## WMo₂S₂Te₄ (space group P3m1), [112̄0] axis strained uniaxially by +1%
vdW-DF2 results
energy relative to the unstrained structure: 0.783 meV atom⁻¹
stress along the uniaxial loading direction (positive for tension): 1.016 GPa

## Cs3Ag2I (space group P4/mmm), -3% uniaxial strain along [100]
DFT (PBEsol) results
energy relative to the unstrained structure: 1.902 meV atom⁻¹
stress along the uniaxial loading direction (positive for tension): -0.454 GPa

## RuO₄ (ruthenium oxide) (space group C2/c), (001) biaxial strain, ε = +1%
rev-vdW-DF2 results
energy relative to the unstrained structure: -0.112 meV atom⁻¹
average of the two in-plane principal stresses (tension taken as positive): 0.243 GPa

## La2Pt4InSi3 (space group P-4m2), -1% biaxial strain in the (001) plane
MACE-MPA-0 (machine-learned potential) results
energy relative to the unstrained structure: 1.230 meV atom⁻¹
average of the two in-plane principal stresses (tension taken as positive): -0.993 GPa

## Ga₆AlAsSb₆ (space group R3m), (0001) biaxial strain, ε = -2%
PET-OMAD-S (machine-learned potential) results
energy relative to the unstrained structure: 7.780 meV atom⁻¹
average of the two in-plane principal stresses (tension taken as positive): -2.311 GPa

## LaRu2GeSi (space group I4mm), +2.25% biaxial strain in the (001) plane
PET-MAD-S 1.6 (machine-learned potential) results
energy relative to the unstrained structure: 10.37 meV atom⁻¹
average of the two in-plane principal stresses (tension taken as positive): 4.310 GPa

## monoclinic AlNbO4 (space group C2/m), +0.75% uniaxial strain along [010]
DFT (PBEsol) results
energy relative to the unstrained structure: 0.562 meV atom⁻¹
stress along the uniaxial loading direction (positive for tension): 2.038 GPa

## SnO2 (space group Fd-3m), -1.2% uniaxial strain along [110]
DFT (r2SCAN) results
energy relative to the unstrained structure: 1.201 meV atom⁻¹
stress along the uniaxial loading direction (positive for tension): -1.914 GPa

## Hf2SnS5Se (space group P3m1), +3% biaxial strain in the (0001) plane
HSE06+D3 results
remark: doubtful: two programs disagree under rev-vdW-DF2
energy relative to the unstrained structure: 19.72 meV atom⁻¹

## trirutile ZnTa₂O₆, (100) biaxial strain, ε = +0.5%
MACE-MPA-0 (machine-learned potential) results
energy relative to the unstrained structure: 0.513 meV atom⁻¹
average of the two in-plane principal stresses (tension taken as positive): 1.382 GPa

## GeSi₁₃ (space group Cm), [010] axis strained uniaxially by -1.6%
PET-OMAD-S (machine-learned potential) results
energy relative to the unstrained structure: 2.294 meV atom⁻¹
stress along the uniaxial loading direction (positive for tension): -2.243 GPa

## Si₅Ge₃Sn₂ (space group Cm), uniaxially strained by +1.5% along [001], zero transverse strain
DFT (PBEsol) results
energy relative to the unstrained structure: 2.304 meV atom⁻¹
stress along the uniaxial loading direction (positive for tension): 2.191 GPa

## Cd₄ZnHgSe₅Te (space group Cm), [001] axis strained uniaxially by -1.5%
DFT (r2SCAN) results
energy relative to the unstrained structure: 0.880 meV atom⁻¹
stress along the uniaxial loading direction (positive for tension): -0.587 GPa

## Sr₃Sb₂P (space group P6̄2m), shear strain of +1.2% between the [11̄00] and [112̄0] directions
PET-MAD-S 1.6 (machine-learned potential) results
energy relative to the unstrained structure: 0.334 meV atom⁻¹
shear stress: 0.247 GPa

## Hg₃Zn₅S₅Se₃ (space group P3m1), (0001) biaxial strain, ε = +0.5%
MACE-MPA-0 (machine-learned potential) results
energy relative to the unstrained structure: 0.343 meV atom⁻¹
average of the two in-plane principal stresses (tension taken as positive): 0.457 GPa

## CeNF (space group R3̄m), shear strain of +5.4% between the [11̄00] and [0001] directions
DFT (r2SCAN) results
energy relative to the unstrained structure: 9.298 meV atom⁻¹
shear stress: 3.812 GPa

## intermetallic Sc₃CoAg₂ (space group P4/mmm), (001) biaxial strain, ε = +1.5%
DFT (PBEsol) results
remark: doubtful
energy relative to the unstrained structure: 2.911 meV atom⁻¹

## MgHg₇S₄Se₄ (space group P3m1), biaxially strained by +2.4% in the (112̄0) plane, cell otherwise fixed
N12 results
energy relative to the unstrained structure: 9.723 meV atom⁻¹
average of the two in-plane principal stresses (tension taken as positive): 2.414 GPa

## intermetallic HfZr₂Rh₃ (space group Immm), biaxially strained by -1.5% in the (001) plane, cell otherwise fixed
SevenNet-0 (machine-learned potential) results
energy relative to the unstrained structure: 9.664 meV atom⁻¹
average of the two in-plane principal stresses (tension taken as positive): -5.777 GPa

## In6GaN7 (space group R3), -2.4% uniaxial strain along [1-100]
PET-OMat-S (machine-learned potential) results
energy relative to the unstrained structure: 4.700 meV atom⁻¹
stress along the uniaxial loading direction (positive for tension): -4.027 GPa

## β-oxygen (O), biaxially strained by +2% in the (0001) plane, cell otherwise fixed
SevenNet-0+D3(BJ) (machine-learned potential) results
remark: doubtful: it relaxed to a cell whose proportions differ from the given one's by over 8%
energy relative to the unstrained structure: 1.386 meV atom⁻¹
average of the two in-plane principal stresses (tension taken as positive): 0.560 GPa

## N₂O (space group Pnma), shear strain of +1.12% between the [001] and [100] directions
r2SCAN+D3(BJ) results
energy relative to the unstrained structure: -0.259 meV atom⁻¹
shear stress: 0.056 GPa

## intermetallic FeIr₃ (space group Pm3̄m), [110] axis strained uniaxially by +2.25%
PET-OMat-S (machine-learned potential) results
energy relative to the unstrained structure: 8.018 meV atom⁻¹
stress along the uniaxial loading direction (positive for tension): 7.954 GPa

## intermetallic TiAl₃Cu₁₂ (space group Fmm2), [100] axis strained uniaxially by -0.5%
EAM (force field) results
remark: doubtful: it relaxed to a cell whose proportions differ from the given one's by over 8%
energy relative to the unstrained structure: 0.139 meV atom⁻¹
stress along the uniaxial loading direction (positive for tension): -0.646 GPa